Calculated properties

Task: estimate the transition-state theory on HSE06-D3(BJ)//r2SCAN+rVV10 result for the reaction RuCp2 → Ru(C5H5)* + C5H5* (opening one of the surface's Si-O bonds; RuCp2 = bis(cyclopentadienyl)ruthenium) on α-cristobalite SiO2(101) with 4.9 Cl per nm² (1.63 nm² cell, gas at 10 Pa) (remark: r2SCAN+rVV10 missed its lab check on sticking probabilities; other bonds change too; with estimated vibrations).
Answer: log10 of the forward rate constant from the adsorbed state (s⁻¹) at 250 °C -45.1

Task: estimate the transition-state theory on rev-vdW-DF2//r2SCAN+rVV10 result for the reaction [C6H6N]* + Mo(PhEt)2 → [C6H6N]Mo(PhEt)* + PhEt (Mo(PhEt)2 = bis(ethylbenzene)molybdenum) at a full inhibitor layer of aniline (bound by aniline → C6H6N* + ½ H2; 4.5 per nm²), less one molecule per cell, on bare TiN(100) (1.78 nm² cell, gas at 10 Pa) (remark: not checked against measurements; a higher saddle may lie on the way; a structure isn't fully relaxed; no saddle was found; the products lie above the transition state; with estimated vibrations).
Answer: common logarithm of the net per-site reaction rate in s⁻¹ at 150 °C, competition from other reactions ignored -11.4 and common logarithm of the net per-site reaction rate in s⁻¹ at 350 °C, competition from other reactions ignored -7.3

Q: What does transition-state theory on r2SCAN+rVV10 give for the reaction [C4H9O3Si]H* + RuO4 → [C4H9O3Si]RuO3(OH)* at a full inhibitor layer of butyltrihydroxysilane (bound by Si(nBu)(OH)3 → SiC4H11O3* + ½ H2; 5.1 per nm²), less one molecule per cell, on Ru (0001), bare (1.57 nm² supercell, gas pressure 10 Pa) (remark: not checked against measurements; from a constrained structure, not a true saddle; the reference layer relaxed to a lower form; the top may be a constrained point on the way into the layer; with estimated vibrations)?
A: The log10 of the reaction probability at 250 °C is 0.0.

Task: estimate the transition-state theory on rev-vdW-DF2//r2SCAN+rVV10 result for the reaction O-H* + Ru(dmbd)(CO)3 → O-Ru(CO)3(dmbd·H)* (Ru(dmbd)(CO)3 = tricarbonyl(2,3-dimethylbutadiene)ruthenium) on hydroxylated m-HfO2(-111) (2.3 terminal OH/nm², 2.3 bridging OH/nm²) (1.31 nm² supercell, gas pressure 10 Pa) (remark: this method missed its lab check on sticking probabilities; a lower path may exist; the product can fall back, so it assumes a further step that takes 1 s; with estimated vibrations).
Answer: common logarithm of the net per-site reaction rate in s⁻¹ at 150 °C, competition from other reactions ignored -15.3, common logarithm of the net per-site reaction rate in s⁻¹ at 250 °C, competition from other reactions ignored -15.3, common logarithm of the net per-site reaction rate in s⁻¹ at 350 °C, competition from other reactions ignored -15.4 and common logarithm of the net per-site reaction rate in s⁻¹ at 450 °C, competition from other reactions ignored -15.5

Task: estimate the transition-state theory on r2SCAN+rVV10 result for the reaction O-H* + MoO2Cl2 → O-MoO2Cl* + HCl at a full inhibitor layer of trimethoxy(propyl)silane (bound by Si(nPr)(OMe)3 + H* → SiC5H13O2* + CH4O; 2.0 per nm²) on amorphous WO3 with 4.1 OH/nm² (model of the native oxide on W) (1.46 nm² supercell, gas pressure 10 Pa) (remark: not checked against measurements; a product has no bond to the surface, and might desorb; a surface atom is drawn up, over an unknown barrier; from a constrained structure, not a true saddle; one patch of a glass that a learned potential made; the separated products may be too high; with estimated vibrations).
Answer: common logarithm of the net per-site reaction rate in s⁻¹ at 250 °C, competition from other reactions ignored -4.9, common logarithm of the net per-site reaction rate in s⁻¹ at 400 °C, competition from other reactions ignored -4.0 and common logarithm of the net per-site reaction rate in s⁻¹ at 550 °C, competition from other reactions ignored -3.4

Q: What does transition-state theory on r2SCAN+rVV10 give for Mo(C6H6)2 adsorbed on a full inhibitor layer of butanethiol (bound by BuSH → C4H9S* + ½ H2; 6.1 per nm²) on W (110), bare (surface cell area 1.48 nm²) (remark: not checked against measurements; a structure isn't fully relaxed; with estimated vibrations)?
A: The Arrhenius E_des for intact molecular desorption at 250 °C is 0.38 eV, the base-10 logarithm of the Arrhenius A factor for non-dissociative desorption in s⁻¹ at 250 °C is 16.4, the log10 of the first-order rate constant for molecular desorption in s⁻¹ at 150 °C is 11.8 and the log10 of the first-order rate constant for molecular desorption in s⁻¹ at 250 °C is 12.7.

Task: estimate the transition-state theory on HSE06-D3(BJ)//r2SCAN+rVV10 result for the reaction O-[C3H9Si]* + MoCl5 → O-MoCl4* + [C3H9Si]Cl at a full inhibitor layer of (dimethylamino)trimethylsilane (bound by SiMe3(NMe2) + H* → SiC3H9* + C2H7N; 2.7 per nm²) on a-MoO3 surface (4.1 OH nm⁻²) representing the native oxide of molybdenum (1.46 nm² supercell, gas pressure 10 Pa) (remark: not checked against measurements; an unconfirmed saddle; one patch of a glass that a learned potential made; with estimated vibrations).
Answer: common logarithm of the net per-site reaction rate in s⁻¹ at 250 °C, competition from other reactions ignored -21.0, common logarithm of the net per-site reaction rate in s⁻¹ at 400 °C, competition from other reactions ignored -16.4 and common logarithm of the net per-site reaction rate in s⁻¹ at 550 °C, competition from other reactions ignored -13.5

Task: estimate the rev-vdW-DF2//r2SCAN+rVV10 result for the reaction N-H* + Hf(NEtMe)4 → N-Hf(NEtMe)3* + HNEtMe (Hf(NEtMe)4 = tetrakis(ethylmethylamido)hafnium) on Si(100)-(2×1), with one NH2 and one H on each dimer, and every NH2 on the same side of the row (1.18 nm² cell) (remark: r2SCAN+rVV10 missed its lab check on barriers; crowded by its periodic images).
Answer: activation energy from the adsorbed state 0.32 eV and E_TS relative to the separated reactants -0.53 eV

Q: What does rev-vdW-DF2//r2SCAN+rVV10 give for the reaction Ru(EtCp)* + H2 → RuH* + EtCpH on a-Al2O3 (7.2 OH/nm²) bearing O-Ru(EtCp)* formed by O-H* + Ru(EtCp)(dmpd) → O-Ru(EtCp)* + Hdmpd (surface cell area 1.11 nm²) (remark: not checked against measurements; one patch of a glass that a learned potential made; the reference surface relaxed to a lower form; the slab has a lower form)?
A: The reaction energy from the separated reactants to the separated products is 3.75 eV and the overall reaction energy, separated reactants to separated products (annealed surface) is 3.49 eV.

Q: What does r2SCAN+rVV10 give for the reaction Hf(NMe2)4 → Hf(NMe2)3* + NMe2* (Hf(NMe2)4 = tetrakis(dimethylamido)hafnium) at a full inhibitor layer of isopropanol (bound by iPrOH → C3H7O* + ½ H2; 3.4 per nm²), less one molecule per cell, on bare Cu(111) (1.48 nm² cell) (remark: not checked against measurements; an unconfirmed saddle; the inhibitors move aside, over an unknown barrier)?
A: The E_TS relative to the separated reactants is 0.14 eV and the activation energy from the adsorbed state is 1.14 eV.

Q: What does r2SCAN+rVV10 give for the reaction [C7H5O2]* + Hf(NMe2)4 → NMe2* + [C7H5O2]Hf(NMe2)3 (Hf(NMe2)4 = tetrakis(dimethylamido)hafnium) at a full inhibitor layer of benzoic acid (bound by PhCOOH + NH2* → C7H5O2* + NH3; 4.3 per nm²) on amorphous Si3N4 with 4.3 NH2 and 4.3 NH per nm² (1.16 nm² cell) (remark: not checked against measurements; from a constrained structure, not a true saddle; its edge-sharing tetrahedra may be unusually reactive; one patch of a glass that a learned potential made; the slab has a lower form)?
A: The E_TS relative to the separated reactants is 8.86 eV and the activation energy from the adsorbed state is 9.62 eV.

Q: What does optB88-vdW//r2SCAN+rVV10 give for the reaction [C6H5N]H* + CoCp(CO)2 → [C6H5N]Co(CO)2* + CpH (CoCp(CO)2 = dicarbonyl(cyclopentadienyl)cobalt) at a full inhibitor layer of aniline (bound by aniline → C6H6N* + ½ H2; 2.0 per nm²), less one molecule per cell, on Co (0001), bare (surface cell area 1.47 nm²) (remark: not checked against measurements; a structure isn't fully relaxed; other bonds change too)?
A: The reaction energy from the separated reactants to the separated products is -0.84 eV.

Task: estimate the rev-vdW-DF2//r2SCAN+rVV10 result for the reaction HfCl4 → HfCl4* (between the inhibitors) at a full inhibitor layer of butylphosphonic acid (bound by BuPO3H2 → PC4H10O3* + H*; 2.8 per nm²) on wurtzite-type CoO(0001) surface with a bridging OH coverage of 5.7 nm⁻² (model of the native oxide of Co) (surface cell area 1.40 nm²) (remark: not checked against measurements; this method nearly closes the oxide's gap).
Answer: energy change of reaction from isolated reactants to adsorbed products -1.73 eV

Q: What does rev-vdW-DF2//r2SCAN+rVV10 give for MoO2Cl2 adsorbed on a full inhibitor layer of aniline (bound by aniline → C6H6N* + H*; 2.7 per nm²) on NiSi(010) (bare, space group Pnma, shortest axis b) (surface cell area 1.13 nm²) (remark: not checked against measurements; the slab has a lower form)?
A: The non-dissociative adsorption energy (negative if bound) is -2.50 eV.

Task: estimate the transition-state theory on optB88-vdW//r2SCAN+rVV10 result for the reaction Co(C5H5)* + H2 → CoH* + CpH on Cu2O(100) with 5.6 bridging OH per nm² (a model of copper's native oxide), carrying the product of O-H* + CoCp2 → O-Co(C5H5)* + CpH (1.43 nm² supercell, gas pressure 10 Pa) (remark: not checked against measurements; a bond of the adsorbed molecule is much longer than in the gas; a spin crossing wasn't calculated; the precursor's own reaction is doubtful).
Answer: Arrhenius activation energy of the reaction from the adsorbed state at 250 °C 0.59 eV and log10 of the forward rate constant from the adsorbed state (s⁻¹) at 250 °C 7.0